Simulation summary

[PBEsol+D3(BJ)] In3Al3As5P (space group Cm) (remark: doubtful: it includes the strain energy of another functional's geometry): InAlAs2–InAlP2 mixing energy (Cm endmembers as reference) = 2.247 meV/atom